{"formula": "tetragonal (P42/nmc) Hf0.75Zr0.25O2 doped with 3.12 at.% Ge (cation basis)", "case": "cell and ions relaxed to zero stress, single Hf23Zr8GeO64 SQS cell", "xc": "r2SCAN+rVV10", "effective coordination number of germanium": 4.0, "mean bond length of germanium atoms [Å]": 1.791, "effective coordination number of hafnium": 6.5, "mean bond length of hafnium atoms [Å]": 2.133, "effective coordination number of zirconium": 6.7, "mean bond length of zirconium atoms [Å]": 2.151}